| formula | space group | case | theory | remark | result |
|---|---|---|---|---|---|
| isolated Ir adatom on Ta(110) under 3% biaxial compressive strain | - | - | r²SCAN+rVV10 | - | distance to the nearest Ta atom (at its lowest site) 2.45 Å; height above the clean surface's outermost atom (at its lowest site) 1.77 Å; Bader charge (at its lowest site) -1.18 e; magnitude of its Hirshfeld spin moment (at its lowest site) 0.00 μB |
| bare Ru(0001) surface | - | reaction RuCp2 → C10H9Ru* + H* (by C-H scission; RuCp2 = bis(cyclopentadienyl)ruthenium) at a full inhibitor layer of butanethiol (bound by BuSH → C4H9S* + ½ H2; 5.7 per nm²), less one molecule per cell,, 1.57 nm² periodic slab, gas held at 10 Pa | transition-state theory on optB88-vdW//r²SCAN+rVV10 | not checked against measurements; an unconfirmed saddle; with estimated vibrations | Arrhenius activation energy of the reaction from the adsorbed state (250 °C) 1.15 eV; log10 of the rate constant of the reaction from the adsorbed state in s⁻¹ (250 °C) 1.0; log10 of the reverse rate constant in s⁻¹ (250 °C) 9.8; log10 of the reaction probability per collision (250 °C) -9.9 |
| the gas-phase reaction Ti(C5Me5)(OEt)3 → Ti(C5Me5)(OEt)2 + OEt | - | - | a collision-limit estimate on ωB97M-V//PBE0-D3(BJ) | not checked against measurements | log10 of an upper bound on the high-pressure rate constant in s⁻¹ (200 °C) -17.5; log10 of an upper bound on the high-pressure rate constant in s⁻¹ (300 °C) -10.8; log10 of an upper bound on the high-pressure rate constant in s⁻¹ (400 °C) -6.1 |
| 5-layer stack of BN in Ab Bc Ab Bc Ca stacking | - | stacking sequence read from the bottom up, capital letters denote anions | LDA | not checked against measurements | valence band maximum relative to the vacuum above -5.837 eV; conduction band minimum relative to the vacuum above -1.781 eV |
| Si-O bond-breaking step in wet etching of Sn silicate by aqueous OH⁻ (cluster model Si(OH)3-OSn(OH)3) | - | 3 additional explicit H₂O, etchant at 1 mol L⁻¹, associative reaction path | ωB97M-V/SMD//B3LYP-D4 | this method missed its lab check; includes the metal's uptake of water; the metal may hold too few waters; forms with a further bridge, which can be much lower, were left out | Gibbs energy of the reactant complex relative to the separated reactants (25 °C) -83.8 kJ/mol; Gibbs energy of the first transition state relative to the separated reactants (Si-O forms and 2 H transfers, 25 °C) 15.0 kJ/mol; Gibbs energy of the intermediate relative to the separated reactants (adduct, 25 °C) -39.2 kJ/mol; Gibbs energy of the second transition state relative to the separated reactants (Si-O breaks, 25 °C) -34.0 kJ/mol; Gibbs energy of the product complex relative to the separated reactants (25 °C) -79.2 kJ/mol |
| Si0.5Ge0.5(100)-(2×1):H with one H per dimer atom | - | O atom (in C5H13AlO; bonded to C and Al, and to Si of the surface) of reacted AlMe2(OiPr) (inserted into a surface Ge-Si bond), θ = 0.82 nm⁻² | PBEsol ΔSCF on r²SCAN+rVV10 geometries | not checked against measurements; one random arrangement of the alloy; other products may be lower | core-level O 1s binding-energy shift (relative to O bonded to C and Al in gaseous AlMe2(OiPr)) 0.76 eV |
| amorphous SiO2 with 4.1 OH/nm² | - | W(CO)6 adsorbed, 1.45 nm² periodic slab, gas held at 10 Pa | transition-state theory on rev-vdW-DF2//r²SCAN+rVV10 | not checked against measurements; one patch of a glass that a learned potential made; the slab has a lower form | log10 of the equilibrium fractional coverage by the intact molecule, ignoring reactions (250 °C) -8.5 |
| V_O+H complex in a-GaZnO with Ga:Zn = 1:1 | - | q = 0, H–Ga = 1.64 Å, H–Zn = 1.96 Å, nearest O at 2.82 Å from H | r2SCAN | a learned potential made the glass | Bader charge of H -0.44 e |
| decomposition of adsorbed Al(CH3CH(CH3)O)(CH3)2 to adsorbed Al(CH3)2 and CH3CH(CH3)O on aluminum-terminated Al3Ti(110) | - | - | rev-vdW-DF2 | this method missed its lab check; only an estimate, as no saddle converged; a reactant or product has no intact minimum | energy of the transition state relative to the gas-phase reactant -1.40 eV |
| Al substituting for Ru at the Σ5 (310)[001] symmetric tilt grain boundary in CsCl-type RuAl | - | 1.18 solute atoms per nm² | r2SCAN | not checked against measurements | segregation energy from the same sort of site in bulk RuAl (negative if bound) (most stable site) -1.10 eV |
| AlSb | F-43m, cubic | intrinsic stacking fault (ISF) on (111), 2% biaxial tensile strain in the plane, periodic repeat of 49 Å | TASK on r²SCAN geometries | not checked against measurements; a shift away from the gap comes only from the repetition | calculated band gap narrowing 0.127 eV; valence band edge relative to the perfect crystal's -0.005 eV; conduction band edge relative to the perfect crystal's -0.131 eV |
| Al | Fm-3m, cubic | freestanding 2.99-nm-thick (111)-oriented thin film, 13-monolayer film, J ∥ [1-21], 300 K | PBEsol on rescaled r²SCAN geometries | not checked against measurements | ballistic conductance per width 45.9 G₀/nm; ballistic conductance per cross-sectional area 1.18 ×10¹⁵ S/m²; ratio to the bulk's ballistic conductance per area 0.787; ratio to the bulk's conductivity (at the same constant relaxation time) 0.666 |
| amorphous In-Ga oxide (In:Ga = 3:1) | - | O atom (bonded to 3 In; 3.00 Å from the defect) at an O vacancy holding one H (charge -1; as H on metal; the missing O was bonded to 2 In and 1 Ga; nearest metals In at 2.0 Å, In at 2.0 Å, In at 3.4 Å, In at 3.4 Å and In at 3.5 Å) | r2SCAN | such values missed their lab check; a learned potential made the glass; metals trap two of the electrons, and in HSE06 such forms are almost never as stable as charge +1 | quadrupole coupling C_Q of ¹⁷O 4.01 MHz; field-gradient asymmetry η 0.33 |
| Ag | Fm-3m, cubic | vanadium at a substitutional site | PBEsol | - | local magnetic moment of the V defect atom along the cell's 2.58 μB |
| SiH2CH3 adsorbed on Si-terminated tetragonal MoSi2(112) | - | - | rev-vdW-DF2 | this method missed its lab check | formation energy (against CH4(g), SiH4(g) and H2(g)) -0.62 eV |
| gas-phase ion-pair formation e⁻ + WO2(NMe2) → WO2⁻ + NMe2⁺ + e⁻ | - | - | r²SCAN-D4//ωB97X-D3(BJ) | not checked against measurements; a ground state's spin is unsure; the ion is taken intact, though it has a lower isomer | thermochemical threshold energy at 0 K 10.77 eV |